Simulation summary

amorphous SiO2 with 4.1 OH per nm², reaction O-H* + O-Hf(NEt2)3* → (O)2Hf(NEt2)2* + HNEt2 (later ligand exchange; following O-H* + Hf(NEt2)4 → O-Hf(NEt2)3* + HNEt2; the grafted Hf is bonded to one O of the surface), 1.45 nm² cell by HSE06-D3(BJ)//r²SCAN+rVV10 (remark: r2SCAN+rVV10 missed its lab check on barriers; may be largely strain; one patch of a glass that a learned potential made) → activation energy 0.21 eV, reverse activation energy from the adsorbed products 0.78 eV, energetic span of the reaction path, desorption included (largest rise from any state to a later one) 0.55 eV
Si(111) with one H on each top Si atom, etch step (*Si)SiI3 + I(g) → *Si• + SiI4(g) (I• breaking the last Si-Si back bond), 1.15 nm^2 surface supercell by HSE06-D3(BJ)//r²SCAN+rVV10 (remark: this method missed its lab check on barriers; a lower path may exist; its electronic state is in doubt; semilocal DFT tends to lower or remove radicals' barriers) → activation barrier relative to the adsorbed state 1.43 eV, reverse activation energy from the adsorbed products 1.39 eV
Cl/Si(001)-(2×1), reaction H2(g) + Cl* → H* + HCl(g) (exchange with a surface group; the two bonds swap partners) at a surface Ge atom next to Ge, periodic surface cell, 2.36 nm² by rev-vdW-DF2//r²SCAN+rVV10 (remark: not checked against measurements) → activation barrier relative to the adsorbed state 1.74 eV, ΔE‡ measured from the infinitely separated reactants 1.70 eV, reverse activation energy from the adsorbed products 1.35 eV
a-Si<sub>3</sub>N<sub>4</sub> surface bearing 4.3 NH<sub>2</sub> groups and 4.3 NH groups per nm², reaction N-H* + SiMe3(OMe) → N-SiMe3* + MeOH (SiMe3(OMe) = methoxytrimethylsilane), simulation cell cross-section 1.16 nm² by optB88-vdW//r²SCAN+rVV10 (remark: r2SCAN+rVV10 missed its lab check on barriers; a higher saddle may lie on the way; its edge-sharing tetrahedra may be unusually reactive; one patch of a glass that a learned potential made; the slab has a lower form) → activation energy from the adsorbed state 1.35 eV, transition-state level, with the zero of energy at the separated reactants 0.52 eV